At the r2SCAN+rVV10 level, the reaction O-H* + Ru(tmm)(CO)3 → O-Ru(CO)3(tmm·H)* (Ru(tmm)(CO)3 = tricarbonyl(trimethylenemethane)ruthenium) at a full inhibitor layer of ethanol (bound by EtOH + OH* → C2H5O* + H2O; 5.4 per nm²), less one molecule per cell, on a-Al₂O₃ with an OH site density of 7.2 sites/nm² (slab cell with a surface area of 1.11 nm²) (remark: one patch of a glass that a learned potential made; the slab has a lower form) shows a reacting H-C distance at the transition state of 1.37 Å, a reacting Ru-O distance at the transition state of 2.14 Å, a reacting O-H distance at the transition state of 1.21 Å and a reacting Ru-C distance at the transition state of 3.29 Å.
According to ωB97M-V//ωB97X-D3(BJ), gaseous BH2(thf) (name: dihydrido(tetrahydrofuran)boron) (remark: not checked against measurements) has an adiabatic ionization energy of 4.57 eV.
At the a collision-limit estimate on ωB97M-V//PBE0-D3(BJ) with Lindemann falloff level, the gas-phase reaction Ni(acac)2 → Ni(CH3C(O)CHCO)(acac) + CH3 (acac: acetylacetonate) (remark: not checked against measurements; spin-contaminated; a ground state's spin is unsure) shows a log10 of an upper bound on the rate constant in s⁻¹ (300 °C, in 100 Pa of N2) of -9.8.
According to HSE06 on r2SCAN+rVV10 geometries, Pca2₁ HfO₂ with 3.12% Mg on cation sites, compensated by vacancies on 1.56% of O sites (0% biaxially strained (001) film, disorder represented by a single Hf₃₁MgO₆₃ SQS, concerted polarization flip along the tetragonal pathway) (remark: not checked against measurements; the tetragonal structure is distorted) has a switching barrier of 64.9 meV per formula unit.
According to rev-vdW-DF2, gaseous In(CH2SiMe3)3 (CH2SiMe3 has SMILES C[Si](C)(C)[CH2-]) (from the crystal with space group P-1, 2 formula units per primitive cell) has a dipole moment of 0.61 D, a lowest harmonic wavenumber of 30 cm-1 and a mean In-C bond length of 2.189 Å.
According to RPBE-D3(0) on r2SCAN+rVV10 geometries, the complex of one H₂O molecule with a free-standing hexagonal BN monolayer whose pore (one missing six-atom ring) is lined by 6 H atoms, one per rim atom (remark: r2SCAN+rVV10 missed its lab check on the few such cases measured; partly strain, at r2SCAN+rVV10's lattice constant) has an energy relative to the free gas (at the transition state for passing through) of 0.58 eV and a barrier to pass through the sheet from its physisorption well of 0.82 eV.
According to DFT-PBEsol, anatase TiO2 with 1 Hf for Ti in 8 formula units ((001) film at 0% biaxial strain, space group P-42m, the ideal anatase cell's axes a ≤ b, single domain at 0 K and fixed strain) (remark: the same calculation in r2SCAN+rVV10 missed its lab check) has a mean static permittivity of 65.9, a static permittivity normal to the film of 26.6, a static permittivity along a of 85.5, a static permittivity along b of 85.5 and a static permittivity along c of 26.6.
At the r2SCAN with HSE06 band edges level, the point defect Be_Al in α-AlF₃ (chemical potentials referenced to the elemental phases) (remark: not checked against measurements) shows a formation energy with Fermi level in mid gap of 3.93 eV and a most stable charge with Fermi level in mid gap of -1 e.
According to optB88-vdW//rev-vdW-DF2, cyclo[CCCH₂CHCHCHCHCH]* → CH₂CHCHCHCHCHCC* on Cu(111) (remark: not checked against measurements) has a reaction energy (each species adsorbed separately) of 0.03 eV.
At the DFT-r2SCAN level, ZnO (hexagonal, P63mc) with 6.25% Lu occupancy on the Zn site (2.6×10²¹ cm⁻³) (without spin-orbit coupling, periodic arrangement of neutral dopant atoms, undoped bulk r2SCAN cell dimensions) (remark: not checked against measurements) shows a shift on doping of the lowest level into which the valence band edge splits of -0.589 eV, a spectral weight of the lowest level into which the valence band edge splits of 8 %, a shift on doping of the second-lowest level into which the valence band edge splits of -0.009 eV and a spectral weight of the second-lowest level into which the valence band edge splits of 77 %.
According to DD-PBE0 on HSE06 geometries, the Zr_Si-V_Si complex in alpha-quartz SiO₂ [#154] (charge -1, spin 1/2, about C1 symmetry, nucleus: Zr with 6 O at 1.96 to 2.42 Å, part of the defect, 2.42 Å from the atom with the most spin) has a quadrupole coupling eQVzz/h of ⁹¹Zr of -62.2 MHz and a net spin on the atom (in its Voronoi cell) of -0.004 electrons.
At the ωB97M-V/C-PCM//B3LYP-D4 level, the reaction in which HO₂⁻ in water oxidizes the silicon–silicon bond of the Si model cluster Si(SiH₃)₂F-SiH₃ (with 3 extra water molecules treated explicitly, 1 mol L⁻¹ etchant, oxidation via a multistep mechanism) (remark: this method missed its lab check; rough, as its top isn't a saddle) shows a Gibbs energy barrier at 25 °C (largest rise from the reactants or any minimum reached first, even off the path) of 38.0 kJ/mol and a log10 of the Eyring rate per bond in s⁻¹ (25 °C, 1 mol/L of etchant) of 6.1.
At the DFT-r2SCAN level, C on Si's site next to a vacancy of Si in 4H-SiC [P63mc] (4H polytype, charge -1, Cs symmetry, local vibrational mode: the 2nd highest of 3, in a phonon gap) (remark: its lab check passed, but had no case like this; the ground state's spin is unsure) shows an isotope shift of the harmonic wavenumber (¹³C in place of ¹²C at the defect's C) of -4.3 cm-1 and an isotope shift of the harmonic wavenumber (¹³C in place of ¹²C at a C 1.68 Å from the defect's C) of -11.9 cm-1.
According to optB88-vdW//r2SCAN+rVV10, MoO2Cl2 adsorbed on a full inhibitor layer of aniline (bound by aniline + OH* → C6H6N* + H2O; 2.7 per nm²) on a-TiO₂ with an OH site density of 4.1 sites/nm² (slab cell with a surface area of 1.46 nm²) (remark: not checked against measurements; one patch of a glass that a learned potential made) has a molecular adsorption energy (negative if bound) of -1.48 eV.
According to optB88-vdW//r2SCAN+rVV10, the reaction Mo(NtBu)2(NMe2)2 → Mo(NtBu)(NMe2)2* + NtBu* (Mo(NtBu)2(NMe2)2 = bis(tert-butylimido)bis(dimethylamido)molybdenum) at a full inhibitor layer of butanethiol (bound by BuSH → C4H9* + S* + ½ H2; 2.7 per nm²) on bare W(110) (1.48 nm² cell) (remark: not checked against measurements; from a constrained structure, not a true saddle; the inhibitors move aside, over an unknown barrier) has a transition-state energy (relative to the separated reactants) of 1.07 eV, an activation barrier (from the adsorbed state) of 2.19 eV and a shift of the transition-state energy by the inhibitor (inhibited less uninhibited surface, each at its best site) of 5.56 eV.
At the r2SCAN+rVV10 level, P42/nmc-phase ZrO₂ whose cation sites are 3.12% Mg and whose O sites are 1.56% vacant, the vacancies compensating the dopant (film constrained in plane to the (111) net of the polar phase, biaxially strained by +2%, own lowest-energy orientation, alloy modeled by one Zr₃₁MgO₆₃ SQS) (remark: not checked against measurements; the tetragonal cell is distorted, and is tetragonal only on average) shows a shortest edge of the pseudocubic cell of 5.113 Å, a middle edge of the pseudocubic cell of 5.118 Å and a longest edge of the pseudocubic cell of 5.231 Å.